Crystal, Space group, System, Method, Result
tetragonal intermetallic Ba2Mg4InGa3, P-4m2, "zinc substituting for indium (Zn_{In}), 1 of 4 replaced", r²SCAN+SOC, DOS near E_F (about ±0.4 eV) 0.598 states/eV per atom
MnBiO4, Cmmm, "Mg substituting for Mn, 1 in 4", OFR2, DOS near E_F (about ±0.4 eV) 0.165 states/eV per atom; near-E_F spin polarization 24.69 %; net magnetic moment of the simulation cell (spin only) 9.701 μ_B; max. atomic spin moment m_s 3.422 μ_B
monoclinic scandium selenide (Sc6Se5), C2/m, -, r²SCAN+rVV10, DOS near E_F (about ±0.4 eV) 0.613 states/eV per atom
trigonal barium yttrium platinum phosphide (BaYPt2P2), P-3m1, "neutral barium vacancy (V_{Ba}), periodic cell with 24 atoms", hybrid DFT (HSE06), DOS near E_F (about ±0.4 eV) 0.360 states/eV per atom